{"compound": "orthorhombic NbHf2ScGe8", "space_group": "Imm2, no. 44", "method": "RPBE", "RPBE-calculated hydrogen adsorption energy ΔE_H* [eV]": -0.04}
{"compound": "orthorhombic Au2PdK2(0 1 0)", "space_group": "Cmce, no. 64", "system": "slab: large", "method": "RPBE", "remark": "relaxed again to a volume 12% larger than its try's", "RPBE-calculated hydrogen adsorption energy ΔE_H* [eV]": 0.05, "CO adsorption energy (RPBE) [eV]": -0.93, "H adsorption energy minus CO adsorption energy (RPBE) [eV]": 0.98}
{"compound": "Dy2Mg2NiCuBi4", "space_group": "R3m", "system": "(01-18) surface", "method": "RPBE", "remark": "relaxed again to a volume 13% larger than its try's", "RPBE-calculated hydrogen adsorption energy ΔE_H* [eV]": -0.18}
{"compound": "tetragonal Cd3Os4Zr3Hf3(0 0 1)", "space_group": "I4mm, no. 107", "system": "slab: large", "method": "RPBE", "RPBE-calculated hydrogen adsorption energy ΔE_H* [eV]": 0.41}
{"compound": "tetragonal Pt8Ru(0 0 1)", "space_group": "P4/nmm, no. 129", "method": "RPBE", "RPBE-calculated hydrogen adsorption energy ΔE_H* [eV]": -0.52, "RPBE-calculated oxygen adsorption energy ΔE_O* [eV]": 1.37, "RPBE adsorption energy difference E_ads(H) − E_ads(O) [eV]": -1.89}
{"compound": "orthorhombic Bi4Pb3Pd3(0 1 0)", "space_group": "Cmcm, no. 63", "system": "slab: large", "method": "RPBE", "RPBE-calculated hydrogen adsorption energy ΔE_H* [eV]": 0.18, "CO adsorption energy (RPBE) [eV]": -0.82, "H adsorption energy minus CO adsorption energy (RPBE) [eV]": 1.00}
{"compound": "tetragonal Nb5Sb4(1 1 0)", "space_group": "I4/m, no. 87", "system": "slab: large", "method": "RPBE", "RPBE-calculated hydrogen adsorption energy ΔE_H* [eV]": 0.31, "OH adsorption energy (RPBE) [eV]": -0.60, "H adsorption energy minus OH adsorption energy (RPBE) [eV]": 0.91}
{"compound": "orthorhombic Ga3NiLa(1 3 1)", "space_group": "Cmmm, no. 65", "method": "RPBE", "RPBE-calculated hydrogen adsorption energy ΔE_H* [eV]": -0.34, "OH adsorption energy (RPBE) [eV]": -1.08, "H adsorption energy minus OH adsorption energy (RPBE) [eV]": 0.74}
{"compound": "ScWC2", "space_group": "P63/mmc", "system": "(10-12) surface", "method": "RPBE", "RPBE-calculated hydrogen adsorption energy ΔE_H* [eV]": -0.69}
{"compound": "hexagonal zinc(0001)", "space_group": "P63/mmc, no. 194", "method": "RPBE", "remark": "relaxed again to a c axis 7% longer than its try's", "RPBE-calculated hydrogen adsorption energy ΔE_H* [eV]": 0.75, "HCOO adsorption energy (RPBE) [eV]": -0.65, "H adsorption energy minus HCOO adsorption energy (RPBE) [eV]": 1.41}
{"compound": "trigonal Ga28Fe3ZnN32(10-10)", "space_group": "P3m1, no. 156", "system": "slab: large", "method": "RPBE", "RPBE-calculated hydrogen adsorption energy ΔE_H* [eV]": -2.32, "RPBE-calculated chlorine adsorption energy ΔE_Cl* [eV]": -0.74, "RPBE adsorption energy difference E_ads(H) − E_ads(Cl) [eV]": -1.59}
{"compound": "trigonal Cu2ZrP2(01-11)", "space_group": "P-3m1, no. 164", "system": "slab: large", "method": "RPBE", "RPBE-calculated hydrogen adsorption energy ΔE_H* [eV]": 0.75, "CO adsorption energy (RPBE) [eV]": -0.50, "H adsorption energy minus CO adsorption energy (RPBE) [eV]": 1.24}
{"compound": "orthorhombic Mn3N(0 1 0)", "space_group": "Cmmm, no. 65", "method": "RPBE", "RPBE-calculated hydrogen adsorption energy ΔE_H* [eV]": -0.24, "OH adsorption energy (RPBE) [eV]": -0.04, "H adsorption energy minus OH adsorption energy (RPBE) [eV]": -0.20}
{"compound": "alpha-VSr2O4(0 0 1)", "method": "RPBE", "RPBE-calculated hydrogen adsorption energy ΔE_H* [eV]": -0.08, "OH adsorption energy (RPBE) [eV]": -0.43, "H adsorption energy minus OH adsorption energy (RPBE) [eV]": 0.35}
{"compound": "K6Bi2O", "space_group": "R-3", "system": "(11-20) surface", "method": "RPBE", "remark": "relaxed again to an a axis 7% longer than its try's", "RPBE-calculated hydrogen adsorption energy ΔE_H* [eV]": 0.11}
{"compound": "LaThCN", "space_group": "P4/nmm", "system": "(001) surface, slab: large", "method": "RPBE", "RPBE-calculated hydrogen adsorption energy ΔE_H* [eV]": -0.19}
{"compound": "IrNb3Mo2Te8", "space_group": "Cm", "system": "(20-1) surface", "method": "RPBE", "remark": "relaxed again to a c axis 20% longer than its try's", "RPBE-calculated hydrogen adsorption energy ΔE_H* [eV]": -0.35, "RPBE-calculated sulfur adsorption energy ΔE_S* [eV]": -0.39, "RPBE adsorption energy difference E_ads(H) − E_ads(S) [eV]": 0.05}
{"compound": "trigonal Th2CN4(10-11)", "space_group": "P-3m1, no. 164", "method": "RPBE", "RPBE-calculated hydrogen adsorption energy ΔE_H* [eV]": 0.57}
{"compound": "Zr5TaC6", "space_group": "C2/c", "method": "RPBE", "RPBE-calculated hydrogen adsorption energy ΔE_H* [eV]": -0.26}
{"compound": "tetragonal TaSiAs(0 0 1)", "space_group": "P4/nmm, no. 129", "system": "slab: large", "method": "RPBE", "RPBE-calculated hydrogen adsorption energy ΔE_H* [eV]": 0.06, "CO adsorption energy (RPBE) [eV]": -0.37, "H adsorption energy minus CO adsorption energy (RPBE) [eV]": 0.42}
{"compound": "trigonal Cu16Ti3O(0001)", "space_group": "P-3, no. 147", "system": "slab: large", "method": "RPBE", "RPBE-calculated hydrogen adsorption energy ΔE_H* [eV]": -0.10, "RPBE-calculated chlorine adsorption energy ΔE_Cl* [eV]": -0.78, "RPBE adsorption energy difference E_ads(H) − E_ads(Cl) [eV]": 0.68}
{"compound": "monoclinic Ge30Sb7(0 0 1)", "space_group": "P2/m, no. 10", "method": "RPBE", "remark": "relaxed again to a volume 9% larger than its try's", "RPBE-calculated hydrogen adsorption energy ΔE_H* [eV]": -0.09, "OH adsorption energy (RPBE) [eV]": -0.15, "H adsorption energy minus OH adsorption energy (RPBE) [eV]": 0.05}
{"compound": "Ti4ON3", "space_group": "Pm-3m", "system": "(100) surface, slab: large", "method": "RPBE", "RPBE-calculated hydrogen adsorption energy ΔE_H* [eV]": 0.08}
{"compound": "triclinic Sn2Zn7MgPb2O8(0 0 1)", "space_group": "P1, no. 1", "method": "RPBE", "remark": "relaxed again to a volume 9% larger than its try's", "RPBE-calculated hydrogen adsorption energy ΔE_H* [eV]": 0.16, "OH adsorption energy (RPBE) [eV]": 0.60, "H adsorption energy minus OH adsorption energy (RPBE) [eV]": -0.44}